First-principles data

Crystal; Space group; Case; Theory; Remark; Result; measured
tetragonal iron palladium; I4_1/amd; -0.5% biaxial strain in the (001) plane; LDA; -; "density of electronic states g(E) within roughly 0.2 eV on either side of the Fermi level 1.026 states/eV per atom; mean magnitude of the group velocity on the Fermi surface 2.882 10⁵ m/s; spin polarization P close to the Fermi level -71.81 %; largest local spin magnetic moment μ_spin 2.725 Bohr magnetons; elastic strain energy 0.491 meV atom⁻¹; avg. in-plane stress (+ = tension) -1.304 GPa"; unstrained FePd (CuAu (L1_0) type, ordered, P4/mmm): ordered moment 2.9 μB (for Fe, extrapolated to 0 K, neutron diffraction and magnetization)
YTaAs; I4/mmm; -; r²SCAN+SOC; -; density of electronic states g(E) within roughly 0.2 eV on either side of the Fermi level 0.579 states/eV per atom; -
trigonal ZnHg2Cd3S6; P3m1; -; r²SCAN+SOC; -; m_e* 0.11 mₑ; -
tetragonal Ir2CaSiGe; I4mm; +2% biaxial strain in the (100) plane; PET-OMat-S (machine-learned potential); without LO-TO splitting; highest Γ-point phonon frequency 367 cm-1; -
rhombohedral ordered Ga0.25Al0.75As0.25Sb0.75; R3m; -; PBEsol; -; lowest zone-center optical phonon frequency (negative if imaginary) 39.43 cm-1; -
tetragonal Al4CuTi5; P4/mmm; -; r²SCAN; -; "crystallographic density D_x 4.362 g/cc; mean nearest-neighbor separation 2.771 Å; a 2.809 Å; length of lattice vector c 19.82 Å; Ti-site bond distance averaged over the first neighbor shell 2.939 Å"; -
rhombohedral SnPdF6; R-3; -0.75% biaxial strain in the (0001) plane; r²SCAN; doubtful: two programs disagree under PBEsol; a 5.235 Å; -
orthorhombic TlPS3; Immm; on the lattice of CsPS3; HSE06; -; calculated electronic band gap 2.9 eV; -